Computed values

We ran r²SCAN on CoPtNi2 (I-4m2) and found that its E_form is -0.09 eV/atom.

Measurements on Sr2SiO4 (P21/c) find a formation enthalpy of -2329 kJ/mol (monoclinic). When β-strontium orthosilicate (P2₁/c, monoclinic) is calculated with rMS-RPBEl, the E_form is -2.90 eV/atom.

We ran PET-OMat-S (machine-learned potential) on MnCo₂ (Cmcm, orthorhombic) and found that its E_form is 0.02 eV/atom.

When YFe₂GeP (I4mm, tetragonal) is calculated with GGA-PBEsol, the E_form is -0.86 eV/atom.

When ordered HfS₀.₅Se₁.₅ (P2/m, monoclinic) is calculated with DFT-LDA (remark: doubtful: it includes the strain energy of another functional's geometry), the E_form is -1.41 eV/atom.

When ordered ZnSn₀.₅Ge₀.₅As₂ (I-4, tetragonal) is calculated with HSE, the E_form is -0.26 eV/atom.

When Rh₅NiAl₄ (P4/mmm, tetragonal) is calculated with MACE-MPA-0 (machine-learned potential), the E_form is -0.86 eV/atom.

When Ge₃Si₂C (Cm, monoclinic) is calculated with DFT-LDA (remark: doubtful: it includes the strain energy of another functional's geometry), the E_form is 0.26 eV/atom.